Within LDA, rhombohedral Na3VTe4 (space group R3m) is found to have a ΔHf of -0.53 eV atom⁻¹.